First-principles data

| crystal | symmetry | system | functional | remark | energy relative to the ordered I4/mmm structure [meV per atom] |
|---|---|---|---|---|---|
| Fe5CoRh2 | P4/mmm, no. 123 | - | DFT (r2SCAN) | doubtful: it includes the strain energy of another functional's geometry | -5.863 |
| Cs3H2F | Cmmm, no. 65 | - | M06-SX | doubtful: it includes the strain energy of another functional's geometry | 1.108 |
| Mg2Sc2Pd3Pt9 | Cm, no. 8 | Cm ordering, 42% unlike pairs | BEEF-vdW | doubtful: it includes the strain energy of another functional's geometry | 1.160 |
| Ta3HfO8 | Cmmm, no. 65 | - | hybrid DFT (HSE06) | doubtful: it includes the strain energy of another functional's geometry | -2.793 |
| Sr6ZnAl | Cmmm, no. 65 | - | MACE-MPA-0 (machine-learned potential) | - | 4.361 |
| FeIr2Al4 | P4_2/mmc, no. 131 | - | BLYP | doubtful: it includes the strain energy of another functional's geometry | -9.892 |
| VCo4Ga3 | Cmmm, no. 65 | Cmmm ordering, 33% unlike pairs | PET-OMat-S (machine-learned potential) | - | 20.47 |
| Cs2NaLaBr2Cl4 | P4/mmm | P4/mmm order with 33% unlike pairs | HSE06+D3(BJ) | doubtful: it includes the strain energy of another functional's geometry | 56.66 |
| Nb6MoRu | Cmmm, no. 65 | - | RPA@r2SCAN | - | -0.567 |
| Zr4PtIn2Ga | P4/mmm | - | hybrid DFT (HSE06) | doubtful: it includes the strain energy of another functional's geometry | -23.43 |
| Sc4CSeS2 | Cmme, no. 67 | - | DFT (LDA) | doubtful: it includes the strain energy of another functional's geometry | 14.92 |
| Sc4SiSe2S | Cmmm | - | hybrid DFT (HSE06) | doubtful: it includes the strain energy of another functional's geometry | 16.69 |